First-principles data

| Compound | System | Functional | Remark | Result |
|---|---|---|---|---|
| chd adsorbed on Ru(0001) precovered with 2.9 tmm per nm² | 1.02 nm² cell, chd: 1,3-cyclohexadiene, tmm: trimethylenemethane | optB88-vdW//rev-vdW-DF2 | the same calculation in rev-vdW-DF2 missed its lab check on clean surfaces | adsorption energy (negative if bound) -0.54 eV |
| W(NtBu)2(NMe2)2 adsorbed on bare Mo(110) | coverage 0.65 per nm², intact | r2SCAN+rVV10 | this method missed its lab check; partly dissociated, with a bond stretched by over 18%; at best metastable, as a reacted form is lower in r2SCAN+rVV10 | adsorption energy (negative if bound) -4.71 eV |
| AlH(CH3)2 adsorbed on Al-terminated θ-CuAl2(001) precovered with 2.2 acac per nm² | 1.83 nm² cell, acac: acetylacetonate | r2SCAN+rVV10//rev-vdW-DF2 | the same calculation in rev-vdW-DF2 missed its lab check on clean surfaces; the surface itself rearranges; the layer rearranges into a lower form than its reference | adsorption energy (negative if bound) -1.65 eV |
| Br2 adsorbed on bare anatase TiO2(101) | coverage 0.86 per nm², intact | r2SCAN+rVV10 | not checked against measurements | adsorption energy (negative if bound) -0.52 eV |
| AlCl₃ on the bare Y₂O₃(111) surface, bixbyite structure | coverage 0.52 per nm², intact | RPA@PBEsol//r2SCAN+rVV10 | not checked against measurements; counts from the monomer, though the vapour can be largely dimers; at best metastable, as a reacted form is lower in r2SCAN+rVV10 | adsorption energy (negative if bound) -3.87 eV |
| TiCl₄ on the pristine SrO-terminated (001) surface of tetragonal SrTiO₃ | coverage 0.83 per nm², intact | HSE06-D3//r2SCAN+rVV10 | not checked against measurements; the real surface's reconstruction is left out; a bond of the surface opens | adsorption energy (negative if bound) -5.03 eV |
| Al(CH₃)₃ on Al/Ni-terminated NiAl(110) in the presence of preadsorbed CO (4.3 × 10¹⁴ cm⁻²) | 0.94 nm² cell | r2SCAN+rVV10//rev-vdW-DF2 | the same calculation in rev-vdW-DF2 missed its lab check on clean surfaces | adsorption energy (negative if bound) -1.12 eV; change in adsorption energy from the clean surface (positive if weaker) -0.03 eV |
| Rh(211) slab with adsorbed atomic Cl | - | rev-vdW-DF2 | this method missed its lab check | adsorption energy (negative if bound) -3.88 eV; formation energy (against HCl(g) and H2(g)) -1.60 eV |
| H₂S on amorphous Si₃N₄ with fluorine at 4.3 per nm² and NH at 4.3 per nm² | coverage 0.86 per nm², intact | RPBE-D3//r2SCAN+rVV10 | not checked against measurements; one small patch, and a learned potential made the glass; the surface is metastable, as it has a lower form | adsorption energy (negative if bound) -0.42 eV |
| HF on fluorinated r-SnO₂(110) with terminal and bridging F densities of 4.7 and 4.7 nm⁻² | coverage 0.78 per nm², intact | HSE06-D3//r2SCAN+rVV10 | not checked against measurements; depends on the slab's thickness | adsorption energy (negative if bound) -0.37 eV |
| SiH4 adsorbed on fluorinated wurtzite ZnO(10-10), with 11.9 F per nm² | coverage 0.75 per nm², intact | RPA@PBEsol//r2SCAN+rVV10 | not checked against measurements; the surface is metastable, as it has a lower form | adsorption energy (negative if bound) -0.15 eV |
| SiH₄ adsorbed on silicon (100)-(2×1) terminated with one Cl per dimer atom | coverage 0.85 per nm², intact | ωB97M-V//r2SCAN+rVV10 | not checked against measurements | adsorption energy (negative if bound) -0.16 eV |